Compound & Space group & Method & Energy of mixing from Ti3MoC2N2 and Hf3MoC2N2 in the Imm2 structure [meV/atom] \\
\hline
HfTi2MoC2N2 & C2 & PET-OMAD-S (machine-learned potential) & 22.78 \\
Hf2TiMoC2N2 & C2, no. 5 & PET-OMAD-S (machine-learned potential) & 25.60 \\